Calculated properties

crystal; case; method; remark; top-minus-bottom electron barrier asymmetry at D = 0, expressed as a voltage [V]
(001)-oriented polar orthorhombic Hf0.5Zr0.5O2 (space group Pca2_1) between short-circuited (110)-oriented molybdenum electrodes; 8 cation planes thick, ordered alloy, bcc Mo strained to fit the film, abrupt single-domain model, polarization counted from cubic fluorite, with Nb in place of the metal of the electrode's first plane at its top interface; LDA on r2SCAN+rVV10 geometries; "not checked against measurements; such voltages were far off in lab checks, mostly with the wrong sign"; -0.42
a shorted capacitor of polar (Pca21) Hf0.5Zr0.5O2 (111) between Ru(0001) electrodes; 6 cation planes thick, ordered alloy, hcp Ru strained to fit the film, abrupt single-domain model, polarization counted from cubic fluorite, with Ge in place of all the outermost cations at its top interface; RPBE on r2SCAN+rVV10 geometries; "not checked against measurements; such voltages were far off in lab checks, mostly with the wrong sign"; 0.41
TiN/Al0.67Sc0.33N/TiN stack in short circuit ((0001)-oriented wurtzite film, Ti-terminated (111) electrodes); 8 cation planes thick, ordered alloy with zigzag chains of the rarer cation, rock-salt TiN strained to fit the film, abrupt single-domain model, with 1 N removed and 1 O added for each outermost cation at its top interface; LDA on r2SCAN+rVV10 geometries; "not checked against measurements; the electrode is strained by up to 5.6%; a band edge is near the Fermi level in r2SCAN+rVV10, so carriers may spill into the film; such voltages were far off in lab checks, mostly with the wrong sign"; -0.51
(111)-oriented polar orthorhombic HfO2 (space group Pca2_1) between short-circuited (0001)-oriented ruthenium electrodes; 6 cation planes thick, hcp Ru strained to fit the film, abrupt single-domain model, polarization counted from cubic fluorite, with 1/2 O added for each outermost cation at its top interface; RPBE on r2SCAN+rVV10 geometries; "not checked against measurements; such voltages were far off in lab checks, mostly with the wrong sign"; 0.40
(001)-oriented polar orthorhombic HfO2 (space group Pca2_1) between short-circuited (110)-oriented molybdenum electrodes; 8 cation planes thick, bcc Mo strained to fit the film, abrupt single-domain model, polarization counted from cubic fluorite, with 1/2 O added for each outermost cation at its top interface; TASK on r2SCAN+rVV10 geometries; "not checked against measurements; such voltages were far off in lab checks, mostly with the wrong sign"; -0.41